First-principles data

formula & symmetry & case & theory & cell volume per atom [Å³ per atom] \\
\hline
Ta3SeI7 & P63mc & at 2 GPa & PET-MAD-S 1.6+D3(BJ) (machine-learned potential) & 29.0 \\